r²SCAN+rVV10 gives BaSrMgSbAs (Cmc21, No. 36) a conduction-band density-of-states effective mass of 0.64 m0, an effective density of states for electrons at T = 300 K of 1.3e+19 cm^-3, an energy separation to the next conduction band of 0.43 eV, a hole effective mass of 0.59 m0, a density of states effective mass of holes of 0.85 m0 and a 300 K effective density of valence-band states N_V of 2e+19 cm^-3.

r²SCAN gives BiCuS3 (Pnma, No. 62) a conduction-band density-of-states effective mass of 2.4 m0, an effective density of states for electrons at T = 300 K of 9.5e+19 cm^-3, an energy separation to the next conduction band of 0.00 eV, a hole effective mass of 0.21 m0, a density of states effective mass of holes of 0.22 m0 and a 300 K effective density of valence-band states N_V of 2.6e+18 cm^-3.

r²SCAN gives protoenstatite (MgSiO3) a conduction-band density-of-states effective mass of 0.44 m0, an effective density of states for electrons at T = 300 K of 7.4e+18 cm^-3, an energy separation to the next conduction band of 1.78 eV, a hole effective mass of 4.6 m0, a density of states effective mass of holes of 5.9 m0 and a 300 K effective density of valence-band states N_V of 3.6e+20 cm^-3.

r²SCAN+U+rVV10 predicts that Zn2MnCl6 (C2/c, No. 15) has a conduction-band density-of-states effective mass of 0.49 m0, an effective density of states for electrons at T = 300 K of 8.5e+18 cm^-3, a CB1–CB2 separation within the CBM spin channel of 0.42 eV, a hole effective mass of 8.4 m0, a density of states effective mass of holes of 7.9 m0 and a 300 K effective density of valence-band states N_V of 5.6e+20 cm^-3.

r²SCAN gives AgIrF6 (R-3, No. 148) a conduction-band density-of-states effective mass of 12 m0, an effective density of states for electrons at T = 300 K of 9.8e+20 cm^-3, a CB1–CB2 separation within the CBM spin channel of 0.01 eV, a hole effective mass of 15 m0, a density of states effective mass of holes of 17 m0 and a 300 K effective density of valence-band states N_V of 1.7e+21 cm^-3.

r²SCAN predicts that CsCuBe2F8 (R-3, No. 148) has a conduction-band density-of-states effective mass of 28 m0, an effective density of states for electrons at T = 300 K of 3.7e+21 cm^-3, a CB1–CB2 separation within the CBM spin channel of 0.00 eV, a hole effective mass of 6.1 m0, a density of states effective mass of holes of 10 m0 and a 300 K effective density of valence-band states N_V of 7.9e+20 cm^-3.

r²SCAN predicts that Rb2AgPu3O12 (R-3m, No. 166) has a conduction-band density-of-states effective mass of 3.5 m0, an effective density of states for electrons at T = 300 K of 1.6e+20 cm^-3, a CB1–CB2 separation within the CBM spin channel of 0.18 eV, an absolute energy difference between the majority- and minority-spin conduction band edges of 0.03 eV, a hole effective mass of 14 m0 and a density of states effective mass of holes of 15 m0.

r²SCAN+rVV10 predicts that C28H28P6 (P-1, No. 2) has a conduction-band density-of-states effective mass of 2.4 m0, an effective density of states for electrons at T = 300 K of 9.2e+19 cm^-3, an energy separation to the next conduction band of 0.15 eV, a density of states effective mass of holes of 16 m0, a 300 K effective density of valence-band states N_V of 1.6e+21 cm^-3 and an energy separation between the two highest valence bands of 0.11 eV.

r²SCAN predicts that Li3NpV2Se6 (P-1, No. 2) has a conduction-band density-of-states effective mass of 11 m0, an effective density of states for electrons at T = 300 K of 9.5e+20 cm^-3, a CB1–CB2 separation within the CBM spin channel of 0.41 eV, an absolute energy difference between the majority- and minority-spin conduction band edges of 0.99 eV, a hole effective mass of 2.8 m0 and a density of states effective mass of holes of 1.9 m0.

r²SCAN+U predicts that WP2O7 (P21, No. 4) has a conduction-band density-of-states effective mass of 7.8 m0, an effective density of states for electrons at T = 300 K of 5.4e+20 cm^-3, a CB1–CB2 separation within the CBM spin channel of 0.00 eV, an absolute energy difference between the majority- and minority-spin conduction band edges of 0.99 eV, a hole effective mass of 11 m0 and a density of states effective mass of holes of 7.2 m0.

r²SCAN predicts that CsSr2BiO5 (Immm) has a conduction-band density-of-states effective mass of 0.62 m0, an effective density of states for electrons at T = 300 K of 1.2e+19 cm^-3, an energy separation to the next conduction band of 3.50 eV, a hole effective mass of 3.9 m0, a density of states effective mass of holes of 6.9 m0 and a 300 K effective density of valence-band states N_V of 4.5e+20 cm^-3.

r²SCAN+rVV10 gives Sr(NH3)2Cl2 (C2/m, No. 12) a conduction-band density-of-states effective mass of 0.47 m0, an effective density of states for electrons at T = 300 K of 8.2e+18 cm^-3, an energy separation to the next conduction band of 1.14 eV, a hole effective mass of 3.1 m0, a density of states effective mass of holes of 4.7 m0 and a 300 K effective density of valence-band states N_V of 2.5e+20 cm^-3.

r²SCAN predicts that Ba2(NO3)(OH)3 (P-62m) has a conduction-band density-of-states effective mass of 4.6 m0, an effective density of states for electrons at T = 300 K of 2.5e+20 cm^-3, an energy separation to the next conduction band of 3.45 eV, a hole effective mass of 1.8 m0, a density of states effective mass of holes of 1.8 m0 and a 300 K effective density of valence-band states N_V of 6e+19 cm^-3.

r²SCAN gives Ba2Y2CuPtO8 (Pnma, No. 62) a conduction-band density-of-states effective mass of 13 m0, an effective density of states for electrons at T = 300 K of 1.1e+21 cm^-3, a CB1–CB2 separation within the CBM spin channel of 0.00 eV, a hole effective mass of 8.6 m0, a density of states effective mass of holes of 10 m0 and a 300 K effective density of valence-band states N_V of 8.4e+20 cm^-3.

r²SCAN+U+rVV10 gives CuFeI2Cl2 (C2, No. 5) a conduction-band density-of-states effective mass of 8.1 m0, an effective density of states for electrons at T = 300 K of 5.7e+20 cm^-3, a CB1–CB2 separation within the CBM spin channel of 0.23 eV, a hole effective mass of 2.7 m0, a density of states effective mass of holes of 5.4 m0 and a 300 K effective density of valence-band states N_V of 3.1e+20 cm^-3.

r²SCAN+U predicts that Ca2CoZrO6 (P21/c, No. 14) has a conduction-band density-of-states effective mass of 1.2 m0, an effective density of states for electrons at T = 300 K of 3.4e+19 cm^-3, a CB1–CB2 separation within the CBM spin channel of 0.03 eV, a hole effective mass of 5.0 m0, a density of states effective mass of holes of 5.1 m0 and a 300 K effective density of valence-band states N_V of 2.9e+20 cm^-3.

r²SCAN+rVV10 predicts that K3Re2OBr10 (I422, No. 97) has a conduction-band density-of-states effective mass of 8.1 m0, an effective density of states for electrons at T = 300 K of 5.8e+20 cm^-3, a CB1–CB2 separation within the CBM spin channel of 0.30 eV, a hole effective mass of 16 m0, a density of states effective mass of holes of 7.8 m0 and a 300 K effective density of valence-band states N_V of 5.4e+20 cm^-3.

r²SCAN+rVV10 predicts that Li3Y2NpTe6 (C2/m, No. 12) has a conduction-band density-of-states effective mass of 0.68 m0, an effective density of states for electrons at T = 300 K of 1.4e+19 cm^-3, a CB1–CB2 separation within the CBM spin channel of 0.31 eV, an absolute energy difference between the majority- and minority-spin conduction band edges of 0.17 eV, a hole effective mass of 0.73 m0 and a density of states effective mass of holes of 0.52 m0.

r²SCAN predicts that Na2ZnSi3O8 (P21, No. 4) has a conduction-band density-of-states effective mass of 0.48 m0, an effective density of states for electrons at T = 300 K of 8.3e+18 cm^-3, an energy separation to the next conduction band of 2.04 eV, a hole effective mass of 4.9 m0, a density of states effective mass of holes of 9.1 m0 and a 300 K effective density of valence-band states N_V of 6.9e+20 cm^-3.

r²SCAN+U+rVV10 gives Cs2MnBr4Cl2 (I4/mmm, No. 139) a conduction-band density-of-states effective mass of 1.4 m0, an effective density of states for electrons at T = 300 K of 4e+19 cm^-3, a CB1–CB2 separation within the CBM spin channel of 0.16 eV, a hole effective mass of 1.2 m0, a density of states effective mass of holes of 2.6 m0 and a 300 K effective density of valence-band states N_V of 1.1e+20 cm^-3.

r²SCAN predicts that YN (P63/mmc, No. 194) has a conduction-band density-of-states effective mass of 0.67 m0, an effective density of states for electrons at T = 300 K of 1.4e+19 cm^-3, an energy separation to the next conduction band of 0.78 eV, a hole effective mass of 0.41 m0, a density of states effective mass of holes of 0.58 m0 and a 300 K effective density of valence-band states N_V of 1.1e+19 cm^-3.

r²SCAN gives Am2Zr7O16 (R-3, No. 148) a conduction-band density-of-states effective mass of 2.3 m0, an effective density of states for electrons at T = 300 K of 9e+19 cm^-3, a CB1–CB2 separation within the CBM spin channel of 0.15 eV, an absolute energy difference between the majority- and minority-spin conduction band edges of 0.22 eV, a hole effective mass of 46 m0 and a density of states effective mass of holes of 16 m0.

r²SCAN predicts that MgTiRhGa (F-43m, No. 216) has a conduction-band density-of-states effective mass of 3.6 m0, an effective density of states for electrons at T = 300 K of 1.7e+20 cm^-3, an energy separation to the next conduction band of 0.36 eV, a hole effective mass of 1.2 m0, a density of states effective mass of holes of 5.9 m0 and a 300 K effective density of valence-band states N_V of 3.6e+20 cm^-3.

r²SCAN predicts that ordered Mg0.25Zn0.75S (P-43m, No. 215) has a conduction-band density-of-states effective mass of 0.22 m0, an effective density of states for electrons at T = 300 K of 2.5e+18 cm^-3, an energy separation to the next conduction band of 0.84 eV, a hole effective mass of 0.92 m0, a density of states effective mass of holes of 2.7 m0 and a 300 K effective density of valence-band states N_V of 1.1e+20 cm^-3.